MACE-MPA-0 (machine-learned potential) gives a (100)-oriented surface of SrMg2In6 in Immm (6.7 Å thick film) (remark: doubtful: the cells may differ in a second way, such as a distortion that only some of them made, so their differences needn't come from the stated change) a surface formation energy of 0.51 J m-2.
DFT-LDA predicts that the point defect In_Mg in MgCo2B2 in I4/mmm (site fraction 1/5) (remark: doubtful: it includes the strain energy of another functional's geometry) has a substitution energy of 1.24 eV.
DFT (PBEsol) gives a (110)-oriented surface of RbBaHgBi in F-43m (8.9 Å thick film) a CBM depth below vacuum of 2.53 eV.
DFT-LDA gives the (11-20) surface of Au2AgZn in R-3m (5.8 Å film) (remark: doubtful: it includes the strain energy of another functional's geometry) a surface formation energy of 1.67 J m-2.
SOGGA predicts that a (11-20)-oriented surface of Zr4Sb2AsP in P-3m1 (5.7 Å thick film) has a density of states N(E) averaged over approximately E_F ± 0.2 eV of 0.402 states/eV per atom.
DFT (PBEsol) predicts that the (11-20) surface of CaLaRh4In2 in P-6m2 (11.3 Å film) has a work function Φ of 3.63 eV.
vdW-DF3-opt1 predicts that AlPTe2Se2 in P1 (remark: doubtful: it relaxed to a cell whose proportions differ from the given one's by over 8%) has a harmonic average of the effective mass of holes over crystal directions of 0.333 mₑ.
r2SCAN meta-GGA predicts that MnCu3Al4 in P4/mmm has an a of 2.863 angstrom and a lattice parameter c of 12.76 angstrom.
vdW-DF2 gives the point defect N_O in barium iron niobate (Ba2FeNbO6) in Fm-3m (site fraction 1/24) (remark: not the ground state; doubtful: it includes the strain energy of another functional's geometry) a substitution energy of 4.32 eV.
MGGAC gives the (100) surface of CsCo2P2 in I4/mmm (7.3 Å film) a density of states N(E) averaged over approximately E_F ± 0.2 eV of 0.332 states/eV per atom, a spin polarization around the Fermi energy of -16.31 % and a maximum site-projected spin moment of 1.377 μB.
r²SCAN+D3(BJ) predicts that Mg16PSe15 in Imm2 has a maximum site-projected spin moment of 0.326 μB.
HSE06 hybrid DFT predicts that the point defect In_Al in a sheet of AlAsSiS (site fraction 1/12) has a computed maximum bandgap in the neighbourhood of the Fermi energy of 2.524 eV and a computed occupied-unoccupied gap of 2.524 eV.
HISS predicts that a (10-10)-oriented surface of Mg3RuPd2Sn3 in P-62m (13.1 Å thick film) has a computed bandgap energy of 0.00 eV.
r2SCAN meta-GGA gives a (100) film of Zr2PdH2 (about 8 Å thick) a density of states N(E) averaged over approximately E_F ± 0.2 eV of 0.813 states/eV per atom.
r2SCAN meta-GGA predicts that the point defect H_O in pyrite-type tin dioxide (site fraction 1/16) has a substitution energy of 4.69 eV.
MACE-MPA-0 (machine-learned potential) predicts that the point defect Zn_Ag in Zr2AuAg in I4/mmm (site fraction 1/8) has a substitution energy of -0.42 eV.
vdW-DF2 predicts that a (100)-oriented surface of Sr2PtZn in P21/m (11.5 Å thick film) has a work function Φ of 3.35 eV.
DFT (PBEsol) predicts that Y2CuAl3 in Cm has a lowest optical phonon frequency at Γ (imaginary shown as negative) of 86.90 1/cm.
DFT (PBEsol) predicts that the point defect Pt_Ni (site 3 of 5) in Ni12AlSi3 in P4/mmm (doped with 8.33% platinum) has a density of states N(E) averaged over approximately E_F ± 0.4 eV of 0.768 states/eV per atom.
r2SCAN meta-GGA gives a neutral Cu interstitial in Ag7Cu2 in R-3 (36-atom cell) a max. displacement of host atoms of 1.312 angstrom.
r2SCAN meta-GGA predicts that Ba3CrN3 in P63/m has a density of states N(E) averaged over approximately E_F ± 0.4 eV of 0.168 states/eV per atom.
N12 gives the point defect Va_Y× in YSc4AlN6 in Pmm2 (48-atom supercell) (remark: doubtful: the moment doesn't fit the electron count, so bands are partly filled on this k-mesh) a total spin moment per cell of 1.393 μB and a maximum site-projected spin moment of 0.296 μB.
r2SCAN meta-GGA predicts that PbZn3SSe3 in Pmm2 has a formation energy from the elements of -0.69 eV atom⁻¹.
MACE-MPA-0 (machine-learned potential) predicts that the point defect Sn_In (site 1 of 4) in RhIn5 in Pmma (site fraction 1/20) has a substitution energy of 0.13 eV.